According to SCAN, PdTe2 (space group P-3m1) (+1.6% isotropic strain within the (0001) plane) has a density of states within about 0.2 eV of the Fermi energy of 0.457 states/eV per atom and a mean magnitude of the group velocity on the Fermi surface of 7.166 10⁵ m/s.

According to GGA-PBEsol, SnSi2CGe2 (space group Imm2) (+1% isotropic strain within the (001) plane) (remark: doubtful: the k-mesh, or the interpolation on it, may be too coarse) has a density of states within about 0.2 eV of the Fermi energy of 0.229 states/eV per atom.

According to GGA-PBEsol, Pt5RuGe2Si (space group Pm) has a density of states within about 0.2 eV of the Fermi energy of 0.542 states/eV per atom.

According to GGA-PBE, PtCoSi4 (space group R-3m) has a density of states within about 0.2 eV of the Fermi energy of 0.198 states/eV per atom.

At the GGA-PBEsol level, Cu2TlSe2 (space group I4/mmm) (-1.2% isotropic strain within the (100) plane) shows a density of states within about 0.2 eV of the Fermi energy of 0.459 states/eV per atom, a total energy per atom referenced to zero strain of 1.549 meV/atom and a mean in-plane normal stress in the tension-positive convention of -0.919 GPa.

At the GGA-PBE level, NiW (space group Pmm2) shows a density of states within about 0.2 eV of the Fermi energy of 0.886 states/eV per atom.

According to DFT-LDA, Lu6AuHg (space group Pm-3) has a density of states within about 0.2 eV of the Fermi energy of 1.326 states/eV per atom.

According to WC, fcc Pt has a density of states within about 0.2 eV of the Fermi energy of 1.778 states/eV per atom and a mean magnitude of the group velocity on the Fermi surface of 4.323 10⁵ m/s.

According to DFT-LDA, ScIrAs (space group P-62m) has a density of states within about 0.2 eV of the Fermi energy of 0.582 states/eV per atom.

At the vdW-DF2 level, Mg2ScTa (space group Pmm2) (-2% isotropic strain within the (001) plane) shows a density of states within about 0.2 eV of the Fermi energy of 0.988 states/eV per atom.

According to r2SCAN meta-GGA, RuNiAl2 (space group Fm-3m) has a density of states within about 0.2 eV of the Fermi energy of 0.376 states/eV per atom and a mean magnitude of the group velocity on the Fermi surface of 4.474 10⁵ m/s.

Experimentally, FeS (hexagonal) has an ordered moment of 4 μB (for Fe, neutron diffraction). At the WC level, FeS (space group P4/nmm) (remark: not the ground state) shows a density of states within about 0.2 eV of the Fermi energy of 0.930 states/eV per atom, a mean magnitude of the group velocity on the Fermi surface of 2.842 10⁵ m/s, an electron spin polarization in an energy window around EF of -40.19 % and a highest spin magnetic moment among all atomic sites of 1.298 Bohr magnetons.

At the AM05 level, PtPdGe2 (space group Pmn2_1) (+2% uniaxial strain parallel to [100]) shows a density of states within about 0.2 eV of the Fermi energy of 0.293 states/eV per atom.

According to rev-vdW-DF2, Ti4Al2CN (space group P-3m1) has a density of states within about 0.2 eV of the Fermi energy of 0.467 states/eV per atom.

At the GGA-PBEsol level, TaN (space group Fm-3m) (in the ZrN lattice) shows a density of states within about 0.2 eV of the Fermi energy of 0.459 states/eV per atom and a mean magnitude of the group velocity on the Fermi surface of 8.787 10⁵ m/s.

At the optB88-vdW level, AuCuSn2 (space group P-3m1) (+3% uniaxial strain parallel to [1-100]) shows a density of states within about 0.2 eV of the Fermi energy of 0.320 states/eV per atom.

At the optB88-vdW level, RuIr5 (space group C2/m) (-1.2% uniaxial strain parallel to [001]) shows a density of states within about 0.2 eV of the Fermi energy of 0.862 states/eV per atom.

At the GGA-PBEsol level, HfCrC2 (space group P4/mmm) (remark: not the ground state) shows a density of states within about 0.2 eV of the Fermi energy of 0.568 states/eV per atom, a mean magnitude of the group velocity on the Fermi surface of 3.098 10⁵ m/s, an electron spin polarization in an energy window around EF of 50.91 %, a VRH shear modulus G of 166.1 GPa, a VRH-averaged elastic modulus E of 407.1 GPa and an elastic stiffness c11 of 475.2 GPa.

At the GGA-PBEsol level, L12 AuCu3 (shear strain of +0.75% between the [110] and [001] directions) shows a density of states within about 0.2 eV of the Fermi energy of 0.284 states/eV per atom, a mean magnitude of the group velocity on the Fermi surface of 8.287 10⁵ m/s, a total energy per atom referenced to zero strain of 0.137 meV/atom and a shear stress of 0.576 GPa.

According to GGA-PBE, MnSe (space group P6_3/mmc) (in the NiSe lattice) has a density of states within about 0.2 eV of the Fermi energy of 1.162 states/eV per atom, a mean magnitude of the group velocity on the Fermi surface of 2.430 10⁵ m/s, an electron spin polarization in an energy window around EF of -38.98 % and a highest spin magnetic moment among all atomic sites of 2.622 Bohr magnetons.

In experiments on Fe0.5Ni0.5 (alloy, Fm-3m), the ordered moment is 2.54 μB (single crystal, for Fe, 300 K, disordered, neutron scattering). According to GGA-PBEsol, NiFe (space group Pm-3m) has a density of states within about 0.2 eV of the Fermi energy of 1.598 states/eV per atom, a mean magnitude of the group velocity on the Fermi surface of 2.603 10⁵ m/s, an electron spin polarization in an energy window around EF of -79.03 % and a highest spin magnetic moment among all atomic sites of 2.727 Bohr magnetons.

According to GGA-PBE, Pt2IrNiSi4 (space group Pm) has a density of states within about 0.2 eV of the Fermi energy of 0.256 states/eV per atom.

At the GGA-PBEsol level, NiCuAl2 (space group Imm2) (+1% uniaxial strain along [001], other dimensions held) shows a density of states within about 0.2 eV of the Fermi energy of 0.381 states/eV per atom, a mean magnitude of the group velocity on the Fermi surface of 6.690 10⁵ m/s and a total energy per atom referenced to zero strain of 0.483 meV/atom.

At the DFT-LDA level, In2Bi (space group P6/mmm) (remark: doubtful) shows a density of states within about 0.2 eV of the Fermi energy of 0.436 states/eV per atom.